Simulation summary

Task: estimate the PBEsol ΔSCF on r2SCAN+rVV10 geometries result for a Co atom (in C5H5Co; bonded to 5 C, and to 4 Al of the surface) of the adsorbed product of the step Co(C5H5)(CO)* → Co(C5H5)* + CO* (earlier: CoCp(CO)2 dissociates at its bond to CO) on bare Al(111) (coverage 0.91 per nm²) (remark: not checked against measurements; the product may have lower forms; less sure for a transition metal in a compound).
Answer: core-level Co 2p3/2 binding-energy shift (relative to Co bonded to 7 C in gaseous CoCp(CO)2, after adding the adsorbate-free surface's work function) -3.77 eV

Q: What does HSE06 on r2SCAN+rVV10 geometries give for monolayer Al2Se2Te in the α-In2Se3 structure with atomic sequence Se–Al–Te–Al–Se from bottom to top (in a form with sixfold metals and the middle anion centred (AbCaB), on the polar form's lattice) (remark: not checked against measurements)?
A: The relative energy with respect to the polar structure is 113.57 meV per 5-atom cell.

Q: What does r2SCAN+rVV10 on rev-vdW-DF2 geometries give for an ordered monolayer of the amine C12H27N (R-NH2 → RNH2*, R = dodecyl) on bare rutile TiO2(110) (5.23 molecules per nm², 2 per cell) (remark: this kind of calculation missed its lab check; sensitive to the slab's thickness; such changes were mostly too negative; not every molecule is bonded to the surface)?
A: The vacuum level shift ΔE_vac on coating, excluding band bending is -1.79 eV.

Task: estimate the transition-state theory on r2SCAN+rVV10 result for the reaction Zn-O + H2 → Zn-H + H-O of one molecule with one Zn-O bond in glassy Zn2SiO4 (at one 2.07 Å bond picked as typical, with the attacked Zn bonded to 5 O, and the leaving O to 1 Si and 3 Zn at angles of 96°, 117° and 121° to the bond) (remark: not checked against measurements; a learned potential made the glass; may be several orders of magnitude too high; the search is unsure in glasses with a metal; reducing the cations instead may be far more favourable; a higher saddle may lie on the way; no tunnelling or back reaction).
Answer: log10 of the rate constant in s⁻¹ from the pre-reaction complex at 25 °C -5.1 and log10(r/s⁻¹) for the per-bond rate r at 25 °C and an equilibrium gas pressure of 1 bar -26.6

Q: What does r2SCAN + T-matrix give for Rh on In's site in bixbyite In2O3 (Ia-3) (S6-symmetric In site, neutral) (remark: not checked against measurements)?
A: The lowest resonance frequency in phonon scattering from the phase shifts, including broad resonances is 4.6 THz.

Q: What does HISS give for a Si substitutional on Hf in ordered Hf0.5Zr0.5O2 (Pc) (net spin 0 μB at charge 0 and 1 μB at charge -1, in a metastable form at charge 0) (remark: other motions may carry the capture; one vibration describes it poorly; the host also self-traps holes; from an extrapolated curve; such barriers missed their lab check, and real ones can be far lower)?
A: The nonradiative hole capture barrier in the Marcus approximation, charge state -1 before capture is 1.18 eV.

Q: What does HSE06+D3(BJ)//r2SCAN+rVV10 give for a 6-atom Nb cluster on monolayer MoSe2 (unreacted with the surface) (remark: the same calculation in r2SCAN+rVV10 missed its lab check)?
A: The energy change on going from the flat-lying to the heaped or upright form is -2.41 eV.

Q: What does RPBE on rescaled PBEsol geometries give for an unsupported Ø 0.46 nm nanowire with [110] axial orientation, made of cubic Ni (Fm-3m) (4 atoms per repeat) (remark: not checked against measurements)?
A: The energy per atom relative to the bulk crystal at 0 K is 1.160 eV/atom and the excess energy per unit nominal surface area at 0 K is 1.98 J m-2.